DFT results

Compound & Symmetry & System & Functional & Remark & Result & measured \\
\hline
WMo$_{2}$Pt & Amm2 & - & TPSS & - & DOS near E$_{F}$ (about ±0.2 eV) 0.822 states/eV per atom & - \\
La2Pd5PtSi & Cm & on the lattice of Y2Pd5PtSi & PBEsol & - & DOS near E$_{F}$ (about ±0.2 eV) 0.362 states/eV per atom & - \\
Y$_{3}$CuAg$_{2}$Al$_{3}$ & P$\bar{6}$2m & - & vdW-DF3-opt1 & - & DOS near E$_{F}$ (about ±0.2 eV) 0.540 states/eV per atom & - \\
Co$_{4}$Pt$_{5}$In & P4/mmm & - & PBEsol & - & DOS near E$_{F}$ (about ±0.2 eV) 1.099 states/eV per atom; spin polarization ratio near the Fermi energy -63.30 %; highest spin magnetic moment among all atomic sites 1.888 Bohr magnetons; orbital moment of the most magnetic element 0.086 Bohr magnetons; VRH shear modulus G 89.94 GPa; aggregate Young's modulus Y (VRH) 238.4 GPa & - \\
Al$_{2}$W$_{3}$ & R$\bar{3}$m & - & r2SCAN+rVV10 & - & DOS near E$_{F}$ (about ±0.2 eV) 0.476 states/eV per atom & - \\
nickel(II) oxide & Fm$\bar{3}$m & +1.6% biaxial strain in the (001) plane & WC & not the ground state & DOS near E$_{F}$ (about ±0.2 eV) 0.683 states/eV per atom; mean Fermi speed 3.006 10⁵ m/s; spin polarization ratio near the Fermi energy -4.54 %; highest spin magnetic moment among all atomic sites 1.320 Bohr magnetons & unstrained NiO (Fm-3m): ordered moment = 2 μB (for Ni, bulk) \\
Pt$_{2}$Se$_{3}$ & Cmcm & - & LDA & - & DOS near E$_{F}$ (about ±0.2 eV) 0.285 states/eV per atom & - \\
LaMnAl6 & P4/mmm & - & HSE06 & - & DOS near E$_{F}$ (about ±0.2 eV) 0.260 states/eV per atom; spin polarization ratio near the Fermi energy -34.29 %; highest spin magnetic moment among all atomic sites 3.597 Bohr magnetons & - \\
MoPt$_{7}$ & I4/mmm & - & OFR2 & - & DOS near E$_{F}$ (about ±0.2 eV) 1.210 states/eV per atom & - \\
Fe$_{7}$Sn & I4/mmm & - & TASK & - & DOS near E$_{F}$ (about ±0.2 eV) 0.562 states/eV per atom; spin polarization ratio near the Fermi energy -50.73 %; highest spin magnetic moment among all atomic sites 2.871 Bohr magnetons & - \\
Ga$_{2}$NAs & R3m & - & PBEsol+SOC & - & DOS near E$_{F}$ (about ±0.2 eV) 0.117 states/eV per atom & - \\
Co2Cu3In5 & P3m1 & - & PBEsol & doubtful & DOS near E$_{F}$ (about ±0.2 eV) 0.619 states/eV per atom; spin polarization ratio near the Fermi energy -23.09 %; highest spin magnetic moment among all atomic sites 0.841 Bohr magnetons & - \\
FeCo$_{2}$Pt$_{4}$Ni & P2/m & -0.5% biaxial strain in the (100) plane & PBEsol & - & DOS near E$_{F}$ (about ±0.2 eV) 1.139 states/eV per atom; spin polarization ratio near the Fermi energy -55.94 %; highest spin magnetic moment among all atomic sites 2.850 Bohr magnetons; ΔE vs. the undeformed cell 0.879 meV/atom; direction-averaged in-plane stress σ$_{ip}$ (positive for tension) -2.121 GPa & - \\
TiNiFe$_{2}$Ir$_{2}$Al$_{2}$ & P$\bar{4}$m2 & - & mBEEF & not the ground state & DOS near E$_{F}$ (about ±0.2 eV) 0.774 states/eV per atom; spin polarization ratio near the Fermi energy -55.80 %; highest spin magnetic moment among all atomic sites 2.215 Bohr magnetons & - \\
face-centered cubic iridium & - & -3% biaxial strain in the (110) plane & MS2 & - & DOS near E$_{F}$ (about ±0.2 eV) 0.835 states/eV per atom; mean Fermi speed 8.307 10⁵ m/s; ΔE vs. the undeformed cell 72.95 meV/atom; direction-averaged in-plane stress σ$_{ip}$ (positive for tension) -29.04 GPa & - \\
SnMo$_{2}$S$_{3}$Se$_{3}$ & P3m1 & - & v2-sregTM & - & DOS near E$_{F}$ (about ±0.2 eV) 0.146 states/eV per atom & - \\
CsMnNiCl$_{6}$ & P312 & - & v2-sregTM & - & DOS near E$_{F}$ (about ±0.2 eV) 0.547 states/eV per atom; spin polarization ratio near the Fermi energy 100 %; highest spin magnetic moment among all atomic sites 3.724 Bohr magnetons & - \\
Ta$_{3}$Ti$_{2}$W$_{3}$ & Immm & +1.6% uniaxial strain along [001] & WC & - & DOS near E$_{F}$ (about ±0.2 eV) 1.065 states/eV per atom & - \\
CuAl$_{6}$ & I4/mmm & -1.5% biaxial strain in the (001) plane & r²SCAN & - & DOS near E$_{F}$ (about ±0.2 eV) 0.341 states/eV per atom; ΔE vs. the undeformed cell 2.949 meV/atom; direction-averaged in-plane stress σ$_{ip}$ (positive for tension) -2.241 GPa & - \\
In$_{3}$AlNAs$_{3}$ & R3m & - & r²SCAN & - & DOS near E$_{F}$ (about ±0.2 eV) 0.079 states/eV per atom & - \\
C40 TiSi2 & P6222 & +1% uniaxial strain along [1-100] & HSEsol & - & DOS near E$_{F}$ (about ±0.2 eV) 0.305 states/eV per atom; ΔE vs. the undeformed cell 1.461 meV/atom; applied uniaxial stress (σ > 0 for tension) 3.404 GPa & - \\
TiGaF$_{6}$ & R$\bar{3}$ & - & r²SCAN & - & DOS near E$_{F}$ (about ±0.2 eV) 0.661 states/eV per atom; spin polarization ratio near the Fermi energy 100 %; highest spin magnetic moment among all atomic sites 0.791 Bohr magnetons & - \\
Ba$_{2}$OsP$_{2}$ & I4/mmm & at 4 GPa & rSCAN & doubtful: differences from other cells or methods may come from unequal k-meshes, smearings or other settings & DOS near E$_{F}$ (about ±0.2 eV) 0.430 states/eV per atom & - \\
Ta$_{2}$GaC MAX phase & - & - & BLYP & - & DOS near E$_{F}$ (about ±0.2 eV) 0.443 states/eV per atom & - \\